Simulation summary

ThFe3Al2 (space group Cmmm) was studied in DFT (r2SCAN), where its magnetic moment equals 1.20 μ_B/atom.
MnTiO3 (space group Pnma) was studied in DFT (r2SCAN), where its magnetic moment equals 0.00 μ_B/atom.
Ti3NbIn2N2 (space group P3m1) was studied in DFT-PBEsol, where its magnetic moment equals 0.00 μ_B/atom.
Within DFT (r2SCAN), Mn5Ge3 (space group P63/mcm) is found to have a magnetic moment of 1.92 μ_B/atom. In experiments on Mn5Ge3 (P63/mcm), the saturation moment per atom is 1.56 μB (Mn5Si3 type).
Within DFT (r2SCAN), Fe4Ir (space group R-3m) is found to have a magnetic moment of 2.43 μ_B/atom.
Within DFT (r2SCAN), YMn2GeC (space group Cmcm) is found to have a magnetic moment of 0.00 μ_B/atom.
Within DFT (r2SCAN), YIrGe (space group Pnma) is found to have a magnetic moment of 0.00 μ_B/atom.
VO(SeO3) (space group P21/c) was studied in r²SCAN+U (remark: the magnetic order is undecided), where its magnetic moment equals 0.17 μ_B/atom.
Within DFT (r2SCAN), Ni3(O2)4 (space group R-3) is found to have a magnetic moment of 0.11 μ_B/atom.
Within DFT (r2SCAN), Ca4Rh7Bi6 (space group Im-3m) is found to have a magnetic moment of 0.00 μ_B/atom.
K6CuSi2O8 (space group P-1) was studied in r²SCAN+rVV10, where its magnetic moment equals 0.00 μ_B/atom.
Within DFT (r2SCAN), Ho5Re2O12 (space group C2/m) (remark: 4f moments left out; the magnetic order is undecided) is found to have a magnetic moment of 0.05 μ_B/atom.
Within DFT (r2SCAN), Al3Se (space group R-3m) is found to have a magnetic moment of 0.00 μ_B/atom.
Within DFT (r2SCAN), La16Ni8O33 (space group I-4) is found to have a magnetic moment of 0.00 μ_B/atom.
V2MnGa (space group Immm) was studied in DFT (r2SCAN), where its magnetic moment equals 0.00 μ_B/atom.
Within DFT (r2SCAN), TiMo7 (space group Im-3m) is found to have a magnetic moment of 0.00 μ_B/atom.
selenium diiodide (SeI2) (space group P4_2/mnm) was studied in optB86b-vdW, where its magnetic moment equals 0.00 μ_B/atom.
ScHf3N2 (space group P-3m1) was studied in DFT (r2SCAN), where its magnetic moment equals 0.00 μ_B/atom.
Within r²SCAN+rVV10, La4As3 (space group I-43d) is found to have a magnetic moment of 0.00 μ_B/atom.
MgV3O8 (space group C2/m) was studied in r²SCAN+U (remark: the magnetic order is undecided), where its magnetic moment equals 0.08 μ_B/atom.
Within DFT (r2SCAN), Chevrel phase CaMo6Se8 is found to have a magnetic moment of 0.00 μ_B/atom.
Within DFT (r2SCAN), BaLaPt8B2 (space group P6/mmm) is found to have a magnetic moment of 0.00 μ_B/atom.
MgPdAu4 (space group C2/m) was studied in DFT (r2SCAN), where its magnetic moment equals 0.00 μ_B/atom.
Fe2P3O10 (space group P2_1/m) was studied in r²SCAN+U, where its magnetic moment equals 0.00 μ_B/atom.